Calculated properties

trigonal Hg3ZnS2Se2 (space group P3m1), uniaxial strain ε = +0.5% along [1-100] | DFT (PBEsol) | cell volume per atom 25.5 Å³ per atom
monoclinic TaNbAsP (space group Cm), +4.5% shear deformation between [100] and [010] | SevenNet-0 (machine-learned potential) | strain energy 6.508 meV/atom | shear stress 2.734 GPa
rhombohedral Pb2CGe (space group R3m), uniaxial strain ε = +0.75% along [0001] | DFT (r2SCAN) | mean lateral strain ε_lat -0.173 %
orthorhombic Te3MoO12 (space group Pmmm) | MACE-MPA-0 (machine-learned potential) (remark: without LO-TO splitting) | ω_max(Γ) 844 cm-1
monoclinic Ga5Al3N6As2 (space group Cm) | PET-OMat-S (machine-learned potential) | wavenumber of the lowest-lying optical phonon at the Brillouin zone centre (negative if imaginary) 76.43 cm-1
hexagonal Nb2CrFe3 (space group P63/mmc) | DFT (PBEsol) | polycrystalline shear wave velocity 3.352 km/s | Debye temperature from elastic wave velocities 479.9 K
Ru3PtNi2 (space group Pmma) | SevenNet-0 (machine-learned potential) | wavenumber of the lowest-lying optical phonon at the Brillouin zone centre (negative if imaginary) 45.67 cm-1
orthorhombic SrCaCuN (space group Cmcm) | hybrid DFT (HSE06) | calculated electronic band gap 0.00 eV
tetragonal Na5CuO2Te (space group P4/mmm) | DFT (PBEsol) | Debye temperature from elastic wave velocities 277.9 K
AgGaTe2 (space group I-42d), +1% uniaxial strain along [110], other dimensions held | DFT (r2SCAN) | average electron effective mass 0.07 m_0
trigonal K2PbMnV2O8 (space group P-3m1) | PBEsol+DMFT | highest long-lived on-site d-electron moment in the paramagnetic (PM) phase 4.801 Bohr magnetons | largest instantaneous d-shell magnetic moment 4.822 Bohr magnetons
cubic KBaP (space group F-43m) | RS-DDH | calculated direct band gap 2.251 eV | 50th-percentile optical transition energy 4.604 eV
trigonal Ga4Al2As3Bi3 (space group P3m1) | DFT (r2SCAN) | cell parameter a 4.248 Å | c lattice constant 20.91 Å | density 6.018 g/cm3 | mean nearest-neighbor separation 2.546 Å | minimum first-shell coordination distance d_min of Bi 2.667 Å | maximum distance from Bi to its first-shell neighbors 2.746 Å
tetragonal Al4Ni3Ag (space group P-4m2), uniaxial strain ε = -0.8% along [001] | optB88-vdW | calculated electronic band gap 0.00 eV
Kr (space group Im-3m) | r²SCAN+D3(BJ) (remark: doubtful: two programs disagree under rVV10) | cell volume per atom 47.5 Å³ per atom
orthorhombic Ru2Ni3Ag3 (space group Pmm2) | DFT (PBEsol) | calculated electronic band gap 0.00 eV